Calculations on a vacancy of Hf next to a vacancy of O in monoclinic HfO2 in P21/c (on the O site with 3 Hf neighbours at a mean 2.08 Å, net spin 0 μB at charge 0 and 1 μB at charge -1, in a metastable form at charge 0) with HISS (remark: one charge is never the lowest (negative U)) yield a mass-weighted displacement ΔQ between the charge states (0/-1) of 5.75 amu^½ Å and a largest displacement of an atom between the charge states (0/-1) of 0.94 Å.